{"compound": "4H-CSi", "space_group": "#186", "system": "O interstitial neighboring the N interstitial, polytype 4H, defect charge +2, total spin 1/2, point group close to Cs", "method": "DFT-HSE06", "net spin on all the C atoms [electrons]": 0.43, "net spin on all the N atoms [electrons]": 0.35, "net spin on all the O atoms [electrons]": 0.01, "net spin on all the Si atoms [electrons]": 0.20}